## rhombohedral Al6Hf3ScZn2 [No. 160]
DFT-PBEsol results
formation energy per atom: -0.45 eV atom⁻¹

## Hf3ZrS4Se4 [P2/m], neutral Hf vacancy (site 2 of 3), 24-atom cell, from the pure elements
rVV10 results
formation energy: 6.32 eV

## orthorhombic NiTi [No. 62], (010) surface plane, 4.1 Å thick film
DFT-PBEsol results
WF: 4.36 eV

## orthorhombic Cd2GaLiS2Se2 [No. 42]
DFT-PBEsol results
mean bond length at the Se site for 4-fold coordination: 2.546 angstrom